Q: What does r2SCAN meta-GGA give for a surface Mo vacancy on C11b MoSi<sub>2</sub>(110) with Mo/Si termination (ideal cut) (remark: not checked against measurements; a lower path may exist; uses lower magnetic states in which it wasn't relaxed; this ideal face wouldn't be stable in equilibrium)?
A: The hTST prefactor for jumps in the [-110] direction is 4.7 THz and the imaginary frequency of the transition state for diffusion along [-110] (absolute value) is 3.8 THz.